At the PBEsol on HSE06 geometries level, an interstitial carbon atom in alpha-Al2O3 (charge +3, spin 1/2, about C1 symmetry, nucleus: Al with 6 O at 1.83 to 2.05 Å, 2.36 Å from the atom with the most spin) (remark: a lower, rearranged state exists) shows an e²qQ/h of ²⁷Al of 4.57 MHz and an atomic spin population (Voronoi partitioning) of 0.007 electrons.